{"formula": "unsupported 5-cation-layer ZrO2 (211) slab cleaved from the antipolar Pbca phase", "case": "Miller indices referred to a 10.1 × 5.3 × 5.1 Å cell, under -1.5% biaxial strain, clean surfaces", "xc": "r2SCAN+rVV10", "remark": "not checked against measurements", "distance between cation planes 1 and 2, counting inward from the surface (average of top and bottom faces) [angstrom]": 3.009, "distance between cation planes 2 and 3, counting inward from the surface (average of top and bottom faces) [angstrom]": 3.001}
{"formula": "freestanding HfO2 membrane with (101) faces and 5 cation layers, derived from the tetragonal P42/nmc polymorph", "case": "planes indexed using lattice constants 3.6, 3.6, 5.2 Å, after adsorption of 5 H2O on each face of the 45 Å² cell", "xc": "r2SCAN+rVV10", "remark": "not checked against measurements; it may have no barrier to the lower form; only metastable", "distance between cation planes 1 and 2, counting inward from the surface (average of top and bottom faces) [angstrom]": 2.960, "distance between cation planes 2 and 3, counting inward from the surface (average of top and bottom faces) [angstrom]": 2.939}
{"formula": "a free-standing (001) film of 6 cation layers cut from tetragonal (P42/nmc) Hf0.5Zr0.5O2", "case": "indexed on a 3.6 × 3.6 × 5.2 Å cell, Hf and Zr in alternate planes, 2×1 cell, bare", "xc": "r2SCAN+rVV10", "remark": "not checked against measurements; it may have no barrier to the lower form; only metastable", "distance between cation planes 1 and 2, counting inward from the surface (average of top and bottom faces) [angstrom]": 2.638, "distance between cation planes 2 and 3, counting inward from the surface (average of top and bottom faces) [angstrom]": 2.612, "distance between cation planes 3 and 4, counting inward from the surface (average of top and bottom faces) [angstrom]": 2.604}